Computed values

bixbyite In$_2$O$_3$ (Ia$\bar{3}$, no. 206), gallium at the indium position (GaIn), S6-symmetric In site, charge +2, no free-carrier scattering, 1e20 defects/cm³ | r2SCAN + T-matrix and Boltzmann transport (remark: this method missed its lab check on dopants that give free carriers; the defect's scattering is probably a little low; rough, as an atom is too loosely held to be harmonic) | average phonon-defect scattering rate at 0.5 THz: 0.21 ns⁻¹ | average phonon-defect scattering rate at 1 THz: 4.0 ns⁻¹ | average phonon-defect scattering rate at 1.5 THz: 31 ns⁻¹ | average phonon-defect scattering rate at 2 THz: 97 ns⁻¹ | average phonon-defect scattering rate at 3 THz: 120 ns⁻¹ | average phonon-defect scattering rate at 4 THz: 110 ns⁻¹
gas-phase dissociative ionization e⁻ + Hdmae → (CH3)2NCH2CH2 + OH⁺ + 2 e⁻, parent molecule: 2-dimethylaminoethanol | ωB97M-V//ωB97X-D3(BJ) | E$_{th}$ (thermochemical, 0 K): 17.05 eV
amorphous indium gallium zinc oxide with an atomic ratio of In:Ga:Zn = 2:1:3, H atom (of a hydroxyl; nearest O at 1.009 and 1.60 Å; its O has Zn at 1.97 Å (which has 4 O), Ga at 2.18 Å (5 O), In at 2.26 Å (6 O)) at interstitial H (charge -1; as a hydroxyl; nearest metals Ga at 2.4 Å, Zn at 2.5 Å, Zn at 2.5 Å, In at 2.5 Å and Zn at 2.6 Å) | HSE06 on r2SCAN geometries (remark: such values missed their lab check, which had only other elements; a learned potential made the glass; it may ionize in a larger cell; metals trap two of the electrons, and in HSE06 such forms are almost never as stable as charge +1; includes a lasting rearrangement of the glass) | ²H QCC (C_Q): 0.167 MHz | quadrupolar asymmetry parameter η$_Q$: 0.06
the Σ39 (752)[-111] symmetric tilt grain boundary in CsCl-type NiAl | r2SCAN + Landauer transport (remark: this method missed its lab check on pure metals' clean boundaries) | specific resistance: 0.802 fΩ m² | mean electron reflection probability: 45.6 % | conductance per area from the Landauer formula: 0.5684 ×10¹⁵ S/m²
hexagonal La2O3 (P-3m1), vacancy of O, charge -2, spin 1, on the O site with 4 La at a mean 2.39 Å, about C3v symmetry, nucleus: O with 6 La at 2.64 to 2.84 Å, 5.19 Å from the atom with the most spin, mean of 3 alike | hybrid DFT (HSE06) | p-projected spin magnetization within the atom's PAW sphere: -0.005 electrons
Mo(C6H6)2 adsorbed on Si-terminated hexagonal MoSi2(10-11) | detailed balance with unit sticking on optB88-vdW//rev-vdW-DF2 (remark: the same calculation in rev-vdW-DF2 missed its lab check on binding energies) | log10 of the rate constant for desorption in s⁻¹ at 200 °C: 2.9 | log10 of the rate constant for desorption in s⁻¹ at 300 °C: 5.2 | log10 of the rate constant for desorption in s⁻¹ at 400 °C: 6.8
amorphous indium gallium zinc oxide with an atomic ratio of In:Ga:Zn = 1:3:6, O atom (bonded to 1 In and 2 Zn at 1.92 to 2.04 Å), defect-free, quenched sample 4 | LAK on r2SCAN geometries (remark: such values missed their lab check; a learned potential made the glass) | nuclear quadrupole coupling constant C_Q of ¹⁷O: 3.39 MHz
gaseous SiCpCl2, name: dichloro(cyclopentadienyl)silicon | B2GP-PLYP-D3(BJ)//ωB97X-D3(BJ) (remark: not checked against measurements) | IP_vert: 8.38 eV | AIE: 6.44 eV | electron affinity (vertical): 1.52 eV | adiabatic electron affinity: 2.59 eV | VDE of the anion: 3.39 eV